DFT results

splitting of surface-bound NO into adsorbed nitrogen and oxygen atoms on Si-terminated NbSi2(10-12) by optB88-vdW//rev-vdW-DF2 (remark: not checked against measurements; the surface itself rearranges) => reaction energy for separately adsorbed reactants and products -3.36 eV
Si(111) whose top-layer Si atoms each carry one H, etch step (*Si)SiCl3 + HCl(g) → *SiH + SiCl4(g) (HCl breaking the last Si-Si back bond), 1.15 nm² cell by rev-vdW-DF2//r2SCAN+rVV10 (remark: not checked against measurements) => adsorption energy E_ads prior to reaction, with negative values for exothermic adsorption -0.19 eV, reaction energy at infinite separation of both reactants and products -0.39 eV, reaction energy from the separated reactants to the adsorbed products, before desorption -0.58 eV, product desorption energy 0.20 eV
reaction [Cr(HO2)2(H2O)4]⁺ + HO2⁻ ⇌ [Cr(HO2)3(H2O)3] + H2O in water, ligand, in any protonation state: peroxide by ωB97M-V/C-PCM//B3LYP-D4 with no outer waters (remark: the same calculation in ωB97M-V/SMD missed its lab check) => log10 of the association constant at 25 °C 20.9
amorphous hydrogenated silicon carbonitride (a-SiCN:H) containing 39 at.% hydrogen (Si36N22C28H54 model), reaction Si-CH3 + H2S → Si-SH + CH4 of one molecule with one Si-CH3 bond, lowest found in a search over such bonds by r2SCAN on r2SCAN+rVV10 geometries (remark: barely checked against measurements; the glass is a bond-switching model; probably about 0.2 eV too low, to judge by coupled cluster on molecules; a higher saddle may lie on the way) => TS energy (relative to the isolated molecule and bare glass) 1.63 eV
3R-MoS2 (No. 160), Al_{Mo}, in the growth that favours it most, with chemical potentials relative to the elements of -3.15 eV for Al and -2.97 eV for Mo by r2SCAN+rVV10 with HSE06 band edges (remark: not checked against measurements) => defect formation energy of the +1 charge state for EF at the valence band edge 3.70 eV, defect formation energy of the 0 charge state for EF at the valence band edge 3.29 eV, defect formation energy of the -1 charge state for EF at the valence band edge 3.67 eV, defect formation energy of the -2 charge state for EF at the valence band edge 4.53 eV, E_form (EF at midgap) 2.96 eV
gaseous NbOF, name: fluorooxoniobium by ωB97M-V//ωB97X-D3(BJ) => cation energy change on optimisation from the neutral molecule's geometry -0.11 eV
ligand-loss step Ni(cyclo[CCHCHCHCH])(ad) → cyclo[CCHCHCHCH](ad) + Ni(ad) on the Al/Ni-terminated (110) facet of NiAl by optB88-vdW//rev-vdW-DF2 (remark: the same calculation in rev-vdW-DF2 missed its lab check; no saddle was found on the path) => peak energy of the proposed reaction pathway with respect to the adsorbed reactant 0.96 eV
amorphous SiO2 with 4.1 OH groups/nm², surface O atom (bonded to Si, and to Si of the adsorbate; 0.3 Å below the adsorbate-free surface's top heavy atom; one of 2 alike) beside the adsorbed product of the step O-H* + O-SiMe2(NMe2)* → (O)2SiMe2* + HNMe2 (earlier: SiMe2(NMe2)2 binds at O-H and loses NMe2 as HNMe2), coverage 0.69 per nm² by PBEsol ΔSCF on r2SCAN+rVV10 geometries (remark: its lab check passed, but had no case like this; one small patch, and a learned potential made the glass; the surface is metastable, as it has a lower form; the product may have lower forms) => O 1s binding energy (referenced to the vacuum level of the adsorbate-free surface, calibrated to one measured line) 537.97 eV, O 1s core-level shift with respect to the substrate line -0.19 eV
gaseous Hf(OSi(CH3)(OSiH3)2)CpCl2 by ωB97X-D3(BJ) => electric dipole moment 3.21 D
elementary step CHC(CH)O* + O* → CHC(C)O* + OH* on Ru(10-15) by r2SCAN+rVV10//rev-vdW-DF2 (remark: the same calculation in rev-vdW-DF2 missed its lab check) => activation barrier with respect to the separately adsorbed reactants 1.66 eV
bare a-InGaZnO4 surface, surface Zn atom (bonded to 4 O; 1.8 Å below the adsorbate-free surface's top heavy atom) beside reacted GaEt3 (split into C4H10Ga (on O) and C2H5 (on Ga)), coverage 0.86 per nm² by r2SCAN ΔSCF on r2SCAN+rVV10 geometries (remark: its lab check passed, but had no case like this; one small patch, and a learned potential made the glass; other products may be lower) => Zn 2p3/2 core-level shift with respect to the substrate line 0.35 eV, initial-state contribution to the Zn 2p3/2 core-level shift relative to the substrate peak 0.23 eV, final-state relaxation term in BE(Zn 2p3/2) − BE(substrate Zn 2p3/2) 0.12 eV
Cl-on-Si substitutional defect at a C11b MoSi2 (112)/[1-10] symmetric tilt boundary, 1.22 solute atoms per nm² by r2SCAN => min. Cl-Si interatomic distance, d_min 2.17 angstrom, min. Cl-Mo interatomic distance, d_min 2.48 angstrom, net Bader charge of the Cl solute atom -0.90 e, increase in normal expansion over the pure, solute-free grain boundary 0.02 angstrom
amorphous In-Ga-Zn oxide (In:Ga:Zn = 2:1:1), In atom (with a share of the trapped electrons; neighbours O at 2.17, 2.30, 2.33, 2.36 and 2.43 Å; nearest metal Ga at 2.76 Å; 2.96 Å from the defect) at interstitial H (charge -1; as a hydroxyl; nearest metals Zn at 2.5 Å, Ga at 2.8 Å, In at 2.8 Å, In at 3.0 Å and In at 3.0 Å) by r2SCAN ΔSCF (remark: not checked against measurements; a learned potential made the glass; it may ionize in a larger cell; metals trap two of the electrons, and in HSE06 such forms are almost never as stable as charge +1; without the cell's charged background, about 0.2 eV higher per unit of positive charge) => ΔEB(In 3d) with respect to the pristine-film In average -0.25 eV
Si3N4 (amorphous, 4.3 NH2 + 4.3 NH per nm²), C atom (bonded to 2 H, C and Ga; one of 3 alike) of intact adsorbed GaEt3, coverage 0.86 per nm² by r2SCAN ΔSCF on r2SCAN+rVV10 geometries (remark: not checked against measurements; one small patch, and a learned potential made the glass; the surface is metastable, as it has a lower form) => core-level C 1s binding-energy shift (relative to C bonded to 2 H, C and Ga in gaseous GaEt3) -2.15 eV, initial-state part of the C 1s shift (relative to C bonded to 2 H, C and Ga in gaseous GaEt3) -1.03 eV, final-state (screening) part of the C 1s shift (relative to C bonded to 2 H, C and Ga in gaseous GaEt3) -1.12 eV
HCOOH adsorbed on bare monoclinic ZrO2(-111), coverage 0.75 per nm², reacted: split into CHO2 (on Zr) and H (on O), 1 O-H bond opened by ωB97M-V//r2SCAN+rVV10 (remark: other products may be lower) => reactive adsorption energy E_ads vs. gas-phase adsorbate (more negative = stronger binding) -2.84 eV
gas-phase reaction MoO2Br2 + SiH(OSiH3)3 → Mo(OSi(OSiH3)3)(OH)Br2, second reactant: a molecular model of a hydride; surface modeled: silica by transition-state theory with Eckart tunneling on ωB97M-V//ωB97X-D3(BJ) (remark: not checked against measurements; needs a change of spin, so may be far slower) => log10 of the per-collision reaction probability for the singlet pathway at 100 °C in the high-pressure limit -31.9, log10 of the per-collision reaction probability for the singlet pathway at 200 °C in the high-pressure limit -26.7, log10 of the per-collision reaction probability for the singlet pathway at 300 °C in the high-pressure limit -23.2, log10 of the per-collision reaction probability for the singlet pathway at 400 °C in the high-pressure limit -20.7
gas-phase reaction WCl4 + H2 → WHCl3 + HCl by PBE0-D3(BJ) (remark: not checked against measurements; oxidative addition wasn't searched) => single-step enthalpy barrier at 298 K from separated reactants 106.8 kJ/mol, ΔS_act at 298 K, 1 bar (one step, reactants at infinite separation) -101 J/(mol K)
gaseous MoO(acac), name: (acetylacetonato)oxomolybdenum by ωB97M-V//ωB97X-D3(BJ) (remark: not checked against measurements; spin-contaminated) => vertical detachment energy (VDE) of the anion 1.14 eV
V_O–F complex near the a-HfO2/a-InGa3Zn2O8 interface, 5.8 Å into the amorphous HfO2 from interface 1 by r2SCAN (remark: one site in one model; shallow levels aren't counted) => lowest-formation-energy charge state across the whole amorphous InGa3Zn2O8 band gap 1 e
tungsten silicide W5Si3 (No. 140), Si_{i} by LAK + defect scattering theory (remark: not checked against measurements; spin-orbit coupling would change it; another form has nearly the same energy) => orientationally averaged specific residual resistivity (dilute limit) 93.4 μΩ cm per at.%
amorphous In-Ga-Zn oxide (In:Ga:Zn = 4:1:1), Ga atom (neighbours O at 1.88, 1.91, 1.92 and 1.99 Å; H at 1.72 Å; nearest metal In at 3.05 Å; 1.72 Å from the defect) at an O vacancy holding two H (charge 0; as two H on metals; the missing O was bonded to 2 In, 1 Ga and 1 Zn; nearest metals Ga at 2.0 Å, In at 2.4 Å, Zn at 2.4 Å, In at 2.5 Å and In at 3.2 Å) by LAK ΔSCF on r2SCAN geometries (remark: not checked against measurements; a learned potential made the glass) => ΔEB(Ga 2p) with respect to the pristine-film Ga average -0.17 eV
isolated neutral Li–Co atom pair, lowest electronic state found, the interaction energy over the bare nuclei's repulsion by scalar-relativistic r2SCAN (remark: not checked against measurements; r2SCAN's free Co atom has a configuration that isn't the lowest in CCSD(T)) => ratio of the interatomic potential to the unscreened nuclear Coulomb repulsion at 1.1 Å 0.00706, ratio of the interatomic potential to the unscreened nuclear Coulomb repulsion at 1.2 Å 0.00480, ratio of the interatomic potential to the unscreened nuclear Coulomb repulsion at 1.3 Å 0.00325, ratio of the interatomic potential to the unscreened nuclear Coulomb repulsion at 1.4 Å 0.00205, ratio of the interatomic potential to the unscreened nuclear Coulomb repulsion at 1.5 Å 0.00101, ratio of the interatomic potential to the unscreened nuclear Coulomb repulsion at 1.6 Å 8.9e-05
AlN(000-1) with adsorbed H, reaction Ga(C2H5)3(g) + H* → Ga(C2H5)2* + C2H6(g) (exchange with a surface group; the molecule's C atom bonds to the surface group's H atom, and the rest of the molecule stays on the surface) at a surface N atom, H on three top atoms in four, 1.00 nm² cell by RPBE//r2SCAN+rVV10 (remark: not checked against measurements) => activation energy from the adsorbed state 1.14 eV, apparent barrier referenced to separated reactants 1.09 eV, barrier for the back reaction of the adsorbed products 1.20 eV
LiRhSn4 (I4/mcm), r2SCAN structure by PBEsol + Boltzmann transport with a constant mean free path (remark: the same calculation in r2SCAN missed its lab check; a component's sign depends on the scattering that is assumed; may not be converged; so anisotropic that a polycrystal's value can lie far from the mean) => ordinary Hall coefficient R0 at 295 K in a weak field parallel to a (negative for electron-like carriers) -0.516 ×10⁻¹⁰ m³/C, 295 K low-field ordinary Hall coefficient (B along c, electrons negative, holes positive) 16.4 ×10⁻¹⁰ m³/C, directionally averaged low-field Hall coefficient R0 at T = 295 K 5.12 ×10⁻¹⁰ m³/C